Computed values

TiMn$_2$ [R$\bar{3}$m, rhombohedral], double counting: fixed, kelvin: 600 | PBEsol+DMFT at 600 K with a fixed double counting, paramagnetic | DMFT bandgap E$_g$ in the PM phase: 0.0 eV | ratio of the DMFT effective mass to the band mass: 1.9 | Sommerfeld coefficient γ per formula unit from DMFT: 28.2 mJ/(mol K²) | largest dynamically screened local magnetic moment along a single axis in the paramagnetic phase (DMFT): 1.0 Bohr magnetons | maximum DMFT instantaneous local moment √⟨m_z²⟩: 2.29 Bohr magnetons